Simulation summary

With PBEsol+DMFT, we obtain for HfRu2Cu [P4/mmm] a largest persistent d-electron local moment in the paramagnet of 0.238 Bohr magnetons, a max. d-shell μ_inst of 1.523 Bohr magnetons and a quasiparticle mass enhancement 1/Z of 1.242.

With PBEsol+DMFT, we obtain for LiTaRhTl [F-43m] a largest persistent d-electron local moment in the paramagnet of 0.000 Bohr magnetons and a max. d-shell μ_inst of 1.223 Bohr magnetons.

Calculations on monoclinic In2Ga2ZnCuO8 [Pm] (+2% uniaxial strain along [010]) with PBEsol+DMFT yield a largest persistent d-electron local moment in the paramagnet of 0.927 Bohr magnetons and a max. d-shell μ_inst of 0.967 Bohr magnetons.

Calculations on Fe2Ru9Cu [P4/mmm] (+1.5% biaxial strain in the (001) plane) with PBEsol+DMFT yield a largest persistent d-electron local moment in the paramagnet of 0.714 Bohr magnetons, a max. d-shell μ_inst of 2.025 Bohr magnetons and a quasiparticle mass enhancement 1/Z of 1.454.